Task: estimate the PBEsol result for Cd4Zn2Te5Se (Cm, no. 8).
Answer: bulk modulus B 45 GPa